When SrCeN2 in R-3m is calculated with r²SCAN, the electron effective mass m<sub>n</sub>* (density of states) is 9.4 m0, the electron effective density of states (Nc) at room temperature is 7.3e+20 cm^-3, the energy separation to the next conduction band is 0.23 eV, the valence-band hole effective mass is 1.1 m0, the hole DOS effective mass is 3.7 m0 and the effective density of states at the valence band edge at room temperature is 1.8e+20 cm^-3.